First-principles data

BEEF-vdW predicts that Sr4Ag4TeS3Br4 [I4mm] has an electron effective mass of 0.25 m0.
DFT-LDA gives a sheet of CaTlSCl [R3m] (1 layer) an electron effective mass of 0.96 m0.
GLLB-SC gives Cd4SiGeSe8 [Amm2] an electron effective mass of 0.20 m0.
hybrid DFT (HSE06) gives Ca$_2$Pb$_3$As$_3$O$_{12}$Br [P6$_3$/m] an electron effective mass of 0.91 m0.
r2SCAN+rVV10 gives Cs$_2$Cd$_2$SPo$_2$ [C2/m] an electron effective mass of 0.18 m0.
EV93 predicts that CaPtO$_3$ [P6$_3$22] (remark: doubtful) has an electron effective mass of 1.96 m0.
HSEsol predicts that AlCdCuHgS4 [#82] has an electron effective mass of 0.18 m0.
DFT (r2SCAN) predicts that Ca$_5$Bi$_2$O$_2$ [P4/mmm] has an electron effective mass of 0.22 m0.
DFT (PBEsol) predicts that Al$_3$GaGe$_2$O$_{10}$ [Cm] has an electron effective mass of 0.37 m0.
r2SCAN+D3(BJ) gives LaTaN$_2$O [Pmc2$_1$] an electron effective mass of 0.49 m0.
TM predicts that SrCaNi$_4$F$_{12}$ [C2/m] (remark: doubtful) has an electron effective mass of 5.90 m0.
optB88-vdW gives YSiTe3 [P-31m] an electron effective mass of 0.45 m0.
DFT (r2SCAN) gives La4Al3InSe8 [Cm] an electron effective mass of 0.76 m0.
DFT (r2SCAN) gives LaBi$_2$Sn$_3$O$_6$Br$_3$ [Cm] an electron effective mass of 0.55 m0.
DFT (r2SCAN) gives YNbSe$_4$ [I4$_1$/a] an electron effective mass of 1.05 m0.
DFT (r2SCAN) gives Cd$_2$SeS [Pmc2$_1$] an electron effective mass of 0.12 m0.
DFT (PBEsol) predicts that ZrGe$_2$N$_4$ [I-42d] has an electron effective mass of 0.68 m0.
HSE06+D3(BJ) predicts that Nb$_3$TeCl$_7$ [P-3m1] has an electron effective mass of 4.24 m0.
r2SCAN+D3(BJ) gives Mo2SSeTe2 [Cm] an electron effective mass of 0.62 m0.
r2SCAN+rVV10 gives a 2D sheet of 2H-WS$_2$ (4 layers) an electron effective mass of 0.57 m0.
DFT-LDA gives Cr$_2$CuAgSbS$_6$ [C2] an electron effective mass of 0.47 m0.
r2SCAN-L gives CsLi$_2$Sb [Pmmn] an electron effective mass of 0.28 m0.
r2SCAN+D4 predicts that AgIBr$_2$ [C2/m] (remark: doubtful) has an electron effective mass of 0.44 m0.
PBEsol+D3(BJ) predicts that CdHgMgO$_3$ [Cc] has an electron effective mass of 0.12 m0.